| Compound | Space group | Case | Method | Remark | Result |
|---|---|---|---|---|---|
| CuAl2 | I4/mcm | free-standing 1.12 nm thick (101) film, 18 atomic layers, both faces Al-terminated and cut 0.34 Å above the next Cu layer, with 4.3 O atoms/nm² adsorbed in an ordered layer on the top face | PBEsol on rescaled r²SCAN geometries | - | N(E_F) per atom of the conductor 0.354 states/(eV atom) |
| Ni2Si | Pnma | free-standing 0.37 nm thick (010) film, 2 atomic layers | RPBE on rescaled r²SCAN geometries | - | N(E_F) 1.06 states/(eV atom) |
| molybdenum (Mo) | Im-3m, cubic | random substitution of molybdenum by platinum, defect-to-lattice-site ratio 12.0:100 | GGA-PBEsol | - | N(E_F) 0.75 states/(eV atom) |
| hafnium nitride (HfN) | Fm-3m, cubic | freestanding [100]-oriented nanowire, 0.62 nm in diameter,, 12-atom Hf6N6 repeat unit | PBEsol on rescaled r²SCAN geometries | - | N(E_F) 0.416 states/(eV atom) |
| tungsten carbide (WC) | P-6m2, hexagonal | isolated 1.28 nm thick (0001) slab, 9 atomic layers thick, W-terminated top and bottom, top side covered with 6.8 ordered N adatoms per nm² | r²SCAN | - | N(E_F) per atom of the conductor 0.307 states/(eV atom) |
| ditantalum nitride (Ta2N) | P-3m1, trigonal | freestanding [10-10]-oriented nanowire, 0.62 nm in diameter,, 12-atom Ta8N4 repeat unit | r²SCAN | magnetic here, unlike the bulk, perhaps spuriously; another spin state competes | N(E_F) 0.510 states/(eV atom) |
| cobalt monosilicide (CoSi) | P213, cubic | isolated 1.75 nm thick (100) slab, 32 atomic layers thick, Co/Si termination on both sides, each cut 0.87 Å above the adjacent Co/Si layer, ordered F adsorption on the top side at a coverage of 5.2 atoms/nm² | PBEsol on rescaled r²SCAN geometries | functionals differ widely on its moments | N(E_F) per atom of the conductor 0.481 states/(eV atom) |
| Ni2Al3 | P-3m1 | free-standing 0.59 nm diameter [0001] nanowire, 10 atoms per repeat, as Al6Ni4 | PBEsol on rescaled r²SCAN geometries | - | smearing-broadened DOS(E_F) for an in-gap Fermi level 0.323 states/(eV atom) |
| TaSi2 | P6222 | free-standing 1.61 nm thick (10-10) film, 23 atomic layers, both faces Si-terminated and cut 0.66 Å above the next Si layer | RPBE on rescaled r²SCAN geometries | - | N(E_F) 0.462 states/(eV atom) |
| tantalum nitride (TaN) | Fm-3m, cubic | isolated 0.44 nm thick (100) slab, 2-layer slab | r²SCAN | - | N(E_F) 0.524 states/(eV atom) |
| Pt2Al3 | P-3m1, trigonal | isolated 0.21 nm thick (01-12) slab, 3-layer slab | RPBE on rescaled r²SCAN geometries | - | N(E_F) 0.410 states/(eV atom) |
| tantalum (Ta) | Im-3m, cubic | F atoms dispersed at random in the lattice interstices, defect-to-lattice-site ratio 6.0:100 | GGA-PBEsol | - | N(E_F) 1.0 states/(eV atom) |
| Ru2Al3 | I4/mmm, tetragonal | isolated 0.87 nm thick (110) slab, 4-layer slab | r²SCAN | - | N(E_F) 0.410 states/(eV atom) |
| W | Im-3m | free-standing 1.12 nm thick (110) film, 5 atomic layers, with 7 O atoms/nm² adsorbed in an ordered layer on the top face | PBEsol + non-self-consistent spin-orbit coupling on rescaled r²SCAN geometries | - | N(E_F) per atom of the conductor 0.590 states/(eV atom) |
| ditungsten nitride (W2N) | I41/amd, tetragonal | isolated 1.13 nm thick (101) slab, 18 atomic layers thick, W termination on both surfaces, each cut 0.94 Å above the underlying N/W plane | r²SCAN | magnetic here, unlike the bulk, perhaps spuriously; functionals differ widely on its moments | N(E_F) 0.448 states/(eV atom) |
| TaC | Fm-3m | free-standing 0.39 nm thick (111) film, 3 atomic layers, both faces Ta-terminated | PBEsol on rescaled r²SCAN geometries | - | N(E_F) 0.886 states/(eV atom) |
| silver (Ag) | Fm-3m, cubic | isolated 1.19 nm thick (111) slab, 5 atomic layers thick, top surface covered by an ordered nitrogen overlayer at 6.9 atoms nm⁻² | RPBE on rescaled r²SCAN geometries | functionals differ widely on its moments | N(E_F) per atom of the conductor 0.341 states/(eV atom) |
| Os2Al3 | I4/mmm | free-standing 1.42 nm thick (001) film, 10 atomic layers, both faces Al-terminated and cut 1.26 Å above the next Os layer | PBEsol on rescaled r²SCAN geometries | - | N(E_F) 0.242 states/(eV atom) |
| Ni60Al15C25 as a non-crystalline solid | - | rapid quench from the liquid, moments initialised ferromagnetically | LDA on PBEsol geometries | some light atoms bonded to each other; a learned potential made the glass | DOS at the Fermi level 0.43 states/(eV atom) |
| TiSi2 | Fddd | free-standing 0.43 nm diameter [001] nanowire, with a the shortest axis and c the longest, 9 atoms per repeat, as Ti3Si6 | r²SCAN | partly reconstructed from the ideal cut; magnetic here, unlike the bulk, perhaps spuriously; another spin state competes | smearing-broadened DOS(E_F) for an in-gap Fermi level 0.0098 states/(eV atom) |
| diplatinum silicide (Pt2Si) | I4/mmm, tetragonal | freestanding [100]-oriented nanowire, 0.63 nm in diameter,, 8-atom Pt5Si3 repeat unit | RPBE on rescaled r²SCAN geometries | partly reconstructed from the ideal cut | smearing-broadened DOS(E_F) for an in-gap Fermi level 0.255 states/(eV atom) |
| rhenium (Re) | P63/mmc, hexagonal | freestanding [0001]-oriented nanowire, 1 nm in diameter,, 24 atoms/cell | PBEsol + non-self-consistent spin-orbit coupling on rescaled r²SCAN geometries | - | N(E_F) 1.26 states/(eV atom) |
| calcium monosilicide (CaSi) | Cmcm, orthorhombic | random substitution of silicon by calcium, Si-site fraction 12%, overall site fraction 6.2/100 | LDA on PBEsol geometries | many defects may have changed form on relaxing | N(E_F) 0.58 states/(eV atom) |
| zirconium trialuminide (Al3Zr) | I4/mmm, tetragonal | isolated 1.22 nm thick (101) slab, D0_23 structure, 25-layer slab, both surfaces Al-terminated, cut plane 0.49 Å above the next Al layer | r²SCAN | - | N(E_F) 0.596 states/(eV atom) |